Simulation summary

[r2SCAN meta-GGA] Sr2NiPd3Sb4 (P-4m2): unscreened plasma energy of free electrons = 3.91 eV, least unscreened plasma energy over polarisations = 2.14 eV, lowest plasmon = 13.41 eV, plasmonic quality −ε1/ε2 at 633 nm = 0.58, sunlight absorbed by an opaque piece = 41 %, daylight through a 10 nm film = 51 %
[r2SCAN meta-GGA] SrZn2Ge2 (P4/nmm, tetragonal): unscreened plasma energy of free electrons = 5.14 eV, least unscreened plasma energy over polarisations = 1.63 eV, lowest plasmon = 13.48 eV, sunlight absorbed by an opaque piece = 44 %, daylight through a 10 nm film = 21 %, width of hyperbolic range = 0.51 eV
[r2SCAN meta-GGA] SrAu4Al8Si (P4mm, tetragonal): unscreened plasma energy of free electrons = 4.63 eV, least unscreened plasma energy over polarisations = 2.61 eV, lowest plasmon = 15.21 eV, plasmonic quality −ε1/ε2 at 633 nm = 0.09, sunlight absorbed by an opaque piece = 40 %, daylight through a 10 nm film = 46 %
[r2SCAN meta-GGA] BaMgIn2Ge (Imm2): unscreened plasma energy of free electrons = 2.56 eV, least unscreened plasma energy over polarisations = 2.21 eV, lowest plasmon = 11.22 eV, sunlight absorbed by an opaque piece = 45 %, daylight through a 10 nm film = 19 %, width of hyperbolic range = 0.00 eV
[r2SCAN meta-GGA] Sc2ZnS (Cmcm, orthorhombic): unscreened plasma energy of free electrons = 3.40 eV, least unscreened plasma energy over polarisations = 2.72 eV, lowest plasmon = 12.38 eV, plasmonic quality −ε1/ε2 at 633 nm = 0.72, sunlight absorbed by an opaque piece = 43 %, daylight through a 10 nm film = 49 %
[r2SCAN meta-GGA] Ba2Mg3In5 (P-4m2, tetragonal): unscreened plasma energy of free electrons = 3.90 eV, least unscreened plasma energy over polarisations = 3.22 eV, lowest plasmon = 10.49 eV, plasmonic quality −ε1/ε2 at 633 nm = 0.22, sunlight absorbed by an opaque piece = 43 %, daylight through a 10 nm film = 25 %
[r2SCAN meta-GGA] Pd6PtAg (Fm-3m): unscreened plasma energy of free electrons = 6.00 eV, plasmonic quality −ε1/ε2 at 633 nm = 0.91, sunlight absorbed by an opaque piece = 24 %, daylight through a 10 nm film = 25 %, mean interband ε2 from 800 to 2500 nm = 43
[r2SCAN meta-GGA] Y2Ni3Ge (P63/mmc, hexagonal): unscreened plasma energy of free electrons = 2.94 eV, least unscreened plasma energy over polarisations = 2.40 eV, lowest plasmon = 15.51 eV, sunlight absorbed by an opaque piece = 42 %, daylight through a 10 nm film = 22 %, width of hyperbolic range = 0.00 eV
[r2SCAN meta-GGA] Li2PtGa2 (R-3m, rhombohedral): unscreened plasma energy of free electrons = 7.10 eV, least unscreened plasma energy over polarisations = 5.61 eV, lowest plasmon = 14.77 eV, plasmonic quality −ε1/ε2 at 633 nm = 0.57, sunlight absorbed by an opaque piece = 33 %, daylight through a 10 nm film = 36 %
[r2SCAN meta-GGA] Sr2AlO4 (I4/mmm, tetragonal): unscreened plasma energy of free electrons = 1.34 eV, least unscreened plasma energy over polarisations = 1.13 eV, lowest plasmon = 1.18 eV, width of clear window above plasmon = 0.00 eV, plasmonic quality −ε1/ε2 at 633 nm = 0.08, sunlight absorbed by an opaque piece = 78 %
[r2SCAN meta-GGA] Y2Ni4CuP3 (P-4m2): unscreened plasma energy of free electrons = 3.67 eV, least unscreened plasma energy over polarisations = 2.49 eV, lowest plasmon = 17.80 eV, plasmonic quality −ε1/ε2 at 633 nm = 0.14, sunlight absorbed by an opaque piece = 47 %, daylight through a 10 nm film = 36 %
[r2SCAN meta-GGA] ScPd8 (I4/mmm, tetragonal): unscreened plasma energy of free electrons = 5.09 eV, least unscreened plasma energy over polarisations = 5.03 eV, lowest plasmon = 8.42 eV, plasmonic quality −ε1/ε2 at 633 nm = 0.45, sunlight absorbed by an opaque piece = 34 %, daylight through a 10 nm film = 26 %
[r2SCAN meta-GGA] Nb2CuGa (P4/mmm, tetragonal): unscreened plasma energy of free electrons = 5.48 eV, least unscreened plasma energy over polarisations = 3.82 eV, lowest plasmon = 17.93 eV, sunlight absorbed by an opaque piece = 40 %, daylight through a 10 nm film = 23 %, width of hyperbolic range = 0.00 eV
[r2SCAN meta-GGA] MgAgGa4 (F-43m, cubic): unscreened plasma energy of free electrons = 9.57 eV, lowest plasmon = 13.18 eV, plasmonic quality −ε1/ε2 at 633 nm = 1.9, sunlight absorbed by an opaque piece = 14 %, daylight through a 10 nm film = 18 %, mean interband ε2 from 800 to 2500 nm = 44
[r2SCAN meta-GGA] LaMg2Au2Ge2 (R-3m, rhombohedral): unscreened plasma energy of free electrons = 4.01 eV, least unscreened plasma energy over polarisations = 3.83 eV, lowest plasmon = 12.17 eV, sunlight absorbed by an opaque piece = 50 %, daylight through a 10 nm film = 23 %, width of hyperbolic range = 0.00 eV
[r2SCAN meta-GGA] YZn3Ga2 (C2/m): unscreened plasma energy of free electrons = 4.20 eV, least unscreened plasma energy over polarisations = 3.76 eV, lowest plasmon = 13.57 eV, sunlight absorbed by an opaque piece = 40 %, daylight through a 10 nm film = 16 %, width of hyperbolic range = 0.00 eV